Computed values

Within PET-OMAD-S (machine-learned potential), GaIn3SSe2Te (Cm) (Cm configuration, 0% heteroatomic pairs) (remark: doubtful: it includes the strain energy of another functional's geometry) is found to have a formation energy per atom of -0.4 eV per atom. Ge3Bi2Se2Te4 (R3m) was studied in r2SCAN+rVV10, where its formation energy per atom equals -0.1 eV per atom. Lu2Pd5PtSi (Cm) was studied in r2SCAN, where its formation energy per atom equals -1.0 eV per atom. Within MACE-MPA-0 (machine-learned potential), K3O4Sb (P-43n) is found to have a formation energy per atom of -1.7 eV per atom. Within SOGGA, Zr4Cu3 (I4/mmm) is found to have a formation energy per atom of -0.1 eV per atom. Within HSE06, Ba3CdO4 (Cmmm) is found to have a formation energy per atom of -2.1 eV per atom. Ga6PAs2Sb3 (P1) was studied in r2SCAN, where its formation energy per atom equals -0.3 eV per atom. NiPt2Si3Ti3 (P3m1) was studied in SCAN, where its formation energy per atom equals -1.1 eV per atom. AgCo3Ir2 (P3m1) was studied in PBEsol, where its formation energy per atom equals 0.2 eV per atom. CsKBa2Sb2 (P-6m2) was studied in r2SCAN, where its formation energy per atom equals -1.0 eV per atom. AlV8 (Immm) was studied in SevenNet-0 (machine-learned potential), where its formation energy per atom equals -0.1 eV per atom. O6Pb2PtZn (R3) (R3 configuration, 47% heteroatomic pairs) was studied in PBEsol, where its formation energy per atom equals -1.0 eV per atom. Within r2SCAN, 1T-MoSe2 (remark: doubtful: it includes the strain energy of another functional's geometry) is found to have a formation energy per atom of -0.5 eV per atom. Experimentally, MoSe2 (P63/mmc) has a formation enthalpy of -234.4 kJ/mol (298 K, fluorine combustion calorimetry). Ir2PdSi2 (P4/mbm) was studied in rMS-RPBEl (remark: doubtful: it includes the strain energy of another functional's geometry), where its formation energy per atom equals -0.5 eV per atom. O8Ta2TiY (I-4) was studied in r2SCAN, where its formation energy per atom equals -3.3 eV per atom. Ti3Ag3Au (Cmmm) was studied in PBEsol, where its formation energy per atom equals -0.2 eV per atom. In2Se5Sr2 (Ima2) was studied in PBEsol, where its formation energy per atom equals -1.1 eV per atom. Within r2SCAN+D3(BJ), C5H5NO3 (P-1) is found to have a formation energy per atom of -0.4 eV per atom. BiTi (P213) was studied in mBEEF, where its formation energy per atom equals -0.2 eV per atom. Within MACE-MPA-0 (machine-learned potential), Cu4PtU (F-43m) is found to have a formation energy per atom of -0.2 eV per atom. F6GaY (Fm-3m) was studied in r2SCAN, where its formation energy per atom equals -3.7 eV per atom. N2PbSn4Zn (P-6m2) was studied in r2SCAN+rVV10, where its formation energy per atom equals 0.3 eV per atom. AgBiTe2 (R-3m) (started as P-3m1) was studied in RPA@r2SCAN, where its formation energy per atom equals -0.2 eV per atom. Within LDA, CoF6Ga (R-3) (remark: doubtful: it includes the strain energy of another functional's geometry) is found to have a formation energy per atom of -2.4 eV per atom. AlIn3N2P2 (Cm) was studied in PBEsol, where its formation energy per atom equals -0.1 eV per atom. Ag2S2TeTi (Cmc21) was studied in PBEsol, where its formation energy per atom equals -0.5 eV per atom. Within vdW-DF-cx, Fe4GaGeIr2 (P-4m2) (remark: doubtful: it includes the strain energy of another functional's geometry) is found to have a formation energy per atom of -0.1 eV per atom. CoFeNd2O6 (P4/mmm) was studied in PBEsol, where its formation energy per atom equals -2.3 eV per atom. Within BEEF-vdW, Co3Mn (P-6m2) (remark: doubtful) is found to have a formation energy per atom of 0.1 eV per atom. Au2SnSrZn (C2) was studied in r2SCAN, where its formation energy per atom equals -0.6 eV per atom. Within r2SCAN+D3(BJ), PbTe2Zn (R3m) is found to have a formation energy per atom of -0.3 eV per atom. Within rev-vdW-DF2, ClCr2IS2 (Pmm2) is found to have a formation energy per atom of -0.9 eV per atom.